When a (100) slab of ordered Ga<sub>0.5</sub>Al<sub>0.5</sub>P (Pmn2<sub>1</sub>, #31) (7.7 Å thick film) is calculated with DFT-LDA, the CBM depth below vacuum is 4.10 eV.

We ran DFT (PBEsol) on AgCuSnSe<sub>3</sub> (Cm, #8) and found that its mean atomic volume is 24.8 A^3/atom.

We ran revPBE on a (100) slab of MoFeGa (I4mm, #107) (7.1 Å thick film) (remark: doubtful) and found that its electron work function is 3.47 eV.

We ran revPBE on the (100) surface of η2-AlCu (C2/m) (6.0 Å film) and found that its electron work function is 4.05 eV.